DFT results

Crystal & Symmetry & Case & Theory & Remark & Result & experimental value \\
\hline
Ge1 Pt1 Si1 & I-4m2 & - & rSCAN & - & density of states within about 0.2 eV of the Fermi level 0.453 states/eV per atom; mean Fermi velocity 7.207 10⁵ m/s & - \\
ZrGeSi2O8 & C2 & -3% biaxial strain in the (100) plane & PBEsol & - & volume 16 Å³/atom & - \\
Ge1 Ni1 W1 & I4mm & - & PBE & - & density 12.41 g/cm³; mean distance to the nearest neighbour 2.602 Å; lattice constant a 2.775 Å; lattice constant c 10.95 Å; mean distance from the Ni site to its 10 nearest neighbours 2.644 Å & - \\
Mn1 W1 & R-3m & - & PBEsol & not the ground state & density of states within about 0.2 eV of the Fermi level 1.255 states/eV per atom; mean Fermi velocity 3.758 10⁵ m/s; spin polarisation near the Fermi level 10.60 %; largest spin moment on one atom 1.179 μB; energy relative to the Cmmm structure 251.5 meV/atom & - \\
MgMnTi2O6 & R3 & - & PBE+U & - & lattice constant a 5.147 Å; lattice constant c 14.21 Å & - \\
Fe1 Mn2 Ni1 & P4/mmm & uniaxial strain ∥ [110]: -2.25% & MACE-MPA-0 (machine-learned potential) & - & energy relative to the unstrained cell 1.792 meV/atom; uniaxial stress, positive in tension -1.886 GPa & - \\
Cd1 Mg2 O4 Zn1 & P4/mmm & (100) biaxial strain, ε = -1.5% & PW91 & - & lowest optical phonon at the zone centre (negative if imaginary) 113.8 cm⁻¹ & - \\
O2 Rh1 & - & freestanding sheet, both in-plane lattice constants changed by +2% & PBE & without LO-TO splitting & top optical phonon 502 cm-1 & - \\
Al4B4N5As3 & P3m1 & - & MACE-MPA-0 (machine-learned potential) & - & energy of formation -0.3 eV/atom & - \\
Ca1 Pb3 & Pm-3m & - & PBEsol & - & calculated band gap 0.0 eV & band gap = 0 eV (L1_2, a metal, no gap) \\
cubic CsO$_4$Cl & - & (001) biaxial strain, ε = +0.8% & PW91 & - & calculated smallest direct gap 5.139 eV & - \\
In2 S3 & - & freestanding sheet & LDA & - & ionization energy 6.1 eV & - \\
Al2 S1 Se1 & P-6m2 & - & PBE+D3(BJ) & - & mean electron mass 0.50 m_e & - \\
Sn1 Ta3 & Pm-3n & (001) biaxial strain, ε = +2.4% & PBEsol & - & density of states within about 0.2 eV of the Fermi level 1.039 states/eV per atom; energy relative to the unstrained cell 19.37 meV/atom; mean in-plane stress, positive in tension 7.738 GPa & - \\
P2 Se3 Ti3 & P-62m & - & r2SCAN & - & density of states within about 0.2 eV of the Fermi level 0.347 states/eV per atom & - \\
Ga1 In1 P2 & P3m1 & - & GFN1-xTB (tight binding) & - & lowest optical phonon at the zone centre (negative if imaginary) 54.18 cm⁻¹ & - \\
Na1 Nb1 S2 & P6$_3$/mmc & (0001) biaxial strain, ε = -1.5% & PBE & - & energy relative to the unstrained cell 5.381 meV/atom; mean in-plane stress, positive in tension -3.033 GPa & - \\
Cu2 Ir1 & I4/mmm & (110) biaxial strain, ε = -1.5% & CHGNet 0.3.0 (machine-learned potential) & - & energy relative to the unstrained cell 2.933 meV/atom; mean in-plane stress, positive in tension -2.539 GPa & - \\
Mg1 N2 Si1 & R3m & - & PET-OMAD-S+D3(BJ) (machine-learned potential) & - & lowest optical phonon at the zone centre (negative if imaginary) 178.0 cm⁻¹ & - \\
P2 S3 Zr3 & P-62m & uniaxial strain ∥ [0001]: -1% & PBE & - & calculated band gap 0.0 eV & - \\
SnPtTe4 & P2/m & -1% uniaxial strain along [010] & PBE+D3(BJ) & - & lattice constant a 5.401 Å; lattice constant b 4.098 Å; lattice constant c 7.284 Å; density 8.492 g/cm³; mean distance to the nearest neighbour 2.771 Å; shortest distance from Sn to its first shell of neighbours 2.961 Å & - \\
Nb3 Si2 W1 & C2 & - & optB88-vdW & doubtful: it includes the strain energy of another functional's geometry & energy of formation -0.4 eV/atom & - \\
Mg1 S2 Zn1 & R3m & - & LDA & - & volume 20 Å³/atom & - \\
GaBP2 & R3m & - & PBEsol+D3 & - & volume 16 Å³/atom & - \\